Simulation summary

| compound | symmetry | case | functional | remark | result |
|---|---|---|---|---|---|
| Si0.5Ge0.5(100) with Si–OH and Ge–H on every dimer, alternating sides along the dimer row | - | surface Ge atom (bonded to H and 2 Ge, and to Zn of the adsorbate; 1.4 Å below the adsorbate-free surface's top heavy atom) beside reacted ZnEt2 (split into C2H5Zn (on Ge and O) and C2H5 (on Si)), coverage 0.82 × 10¹⁴ cm⁻² | PBEsol ΔSCF on r2SCAN+rVV10 geometries | its lab check passed, but had no case like this; one random arrangement of the alloy; a 3p hole stands in for the 3d one; other products may be lower | E_B(Ge 3d5/2) (adsorbate-free surface E_vac = 0, calibrated to one experimental line) 33.32 eV; Ge 3d5/2 core-level shift with respect to the substrate line -0.05 eV |
| adsorbate-free Cu (100) facet | - | C atom (bonded to 3 H and C; one of 2 alike) of intact adsorbed iPrOH, coverage 0.99 × 10¹⁴ cm⁻² | r2SCAN+rVV10 | - | bond distance R(C–H) 1.09 angstrom; internuclear distance of the carbon-carbon bond 1.51 angstrom; perpendicular height above the outermost heavy atom of the adsorbate-free substrate 3.7 angstrom |
| beta-Si3N4 | P63/m | nitrogen monovacancy paired with an interstitial hydrogen atom, on N bonded to 3 Si at 1.74 Å on average, magnetization 0 μB per cell at charge -2 and 1 μB per cell at charge -3 | DD-r2SCAN | such values missed their lab check | E_rel (q = -2, from the q = -3 geometry) 1.18 eV; S (q = -2, from the q = -3 geometry) 21; effective phonon energy at charge -2, -2/-3 configuration coordinate 50 meV; E_rel (q = -3, from the q = -2 geometry) 1.04 eV; S (q = -3, from the q = -2 geometry) 19; effective phonon energy at charge -3, -2/-3 configuration coordinate 48 meV |
| Ni3Al intermetallic | Pm-3m | L1_2 phase, under uniaxial tensile stress along [111] | RPBE | - | Cauchy stress at 1% tensile strain 2.91 GPa; Cauchy stress at 2.5% tensile strain 6.95 GPa; Cauchy stress at 5% tensile strain 12.9 GPa; Cauchy stress at 7.5% tensile strain 17.7 GPa; Cauchy stress at 10% tensile strain 21.6 GPa |
| amorphous In2O3 | - | one H2O molecule, at one cell's lowest site, centred 2.3 Å from the nearest atom of the undisturbed glass, closest contact H to O 1.50 Å | r2SCAN on r2SCAN+rVV10 geometries | not checked against measurements; a learned potential made the glass; for the intact gas, which may also react with the glass; the energy may include a settling of the glass | energy of solution from the gas phase (negative if energetically favourable) -0.99 eV |
| bare (111)-oriented Rh | - | band of the symmetric C-H stretch of CH3 bonded to O (one mode per cell) at the reacting site before the step OMe* + H* → MeOH (earlier: MeOH dissociates at a bond to H), 1.0 nm² surface cell | PBEsol | such values missed their lab check in r2SCAN+rVV10 | harmonic wavenumber 2932 cm⁻¹ |
| non-crystalline In-Ga oxide of metal composition In:Ga = 1:1 | - | Ga atom (bonded to 4 O at 1.84 to 1.92 Å), non-defective cell, melt-quench realization 6 | LAK on r2SCAN geometries | such values missed their lab check; a learned potential made the glass | ⁷¹Ga quadrupole coupling C_Q (eQV_zz/h) -13.4 MHz |
| gaseous ZnMe(vinyl) | - | name: methyl(vinyl)zinc | binary-encounter-Bethe (BEB) theory on G0W0 levels//ωB97X-D3(BJ) | this method missed its lab check | peak total electron-impact ionisation cross-section 11.5 Å² |
| amorphous multicomponent oxide with In, Ga and Zn cations in a mole ratio of 5:1:6 | - | Zn atom (bonded to 5 O; 2.36 Å from the defect) at interstitial H (charge -1; as a hydroxyl; nearest metals Zn at 2.4 Å, Zn at 2.4 Å, Zn at 2.4 Å, Ga at 2.6 Å and In at 2.7 Å) | LAK on r2SCAN geometries | such values missed their lab check; a learned potential made the glass; it may ionize in a larger cell; metals trap two of the electrons, and in HSE06 such forms are almost never as stable as charge +1; includes a lasting rearrangement of the glass; the sign means little, as η is near 1 | ⁶⁷Zn NQCC (C_Q) -20.1 MHz |
| 4H-SiC | - | interstitial iridium atom, 4H polytype, charge 0, spin 1/2, about C1 symmetry, nucleus: Si with 3 C at 1.81 to 2.03 Å and 1 Ir at 2.14 Å, 2.87 Å from the atom with the most spin | PBEsol on HSE06 geometries | the isotropic part lacks core polarization | Si-29 contact hyperfine constant -73.4 MHz; axial spin-dipolar term b of the ²⁹Si A-tensor (A∥ = a_iso + 2b) -3.92 MHz |
| a shorted capacitor of polar (Pca21) ZrO2 (001) between W(110) electrodes | - | 8 cation planes thick, bcc W strained to fit the film, abrupt single-domain model, polarization counted from cubic fluorite, with 1/2 O removed and 1/2 N added for each outermost cation at its top interface, polarized toward the top interface | TASK on r2SCAN+rVV10 geometries | the same calculation in HSE06 missed its lab check | φ_Bn at the interface where P points from the electrode into the film 1.84 eV; electron barrier height for polarization directed toward the interface 1.63 eV; Φ_p (P pointing away from the interface) 3.29 eV; E_F − E_V at the interface that the polarisation points towards 3.50 eV |
| S_O defect near the amorphous HfO2/1L MoS2 interface | - | layer: amorphous HfO2, distance from interface 2: 5.5 Å, bonded atoms: 3 Hf | HSE06+D3(BJ) | one site in one model; not converged with the cell's size; its depth differs with its charge; this method missed its lab check | +2/0 CTL referenced to the VBM of amorphous HfO2 2.65 eV; CTL (+2/0) depth below the a-HfO2 CBM 2.90 eV |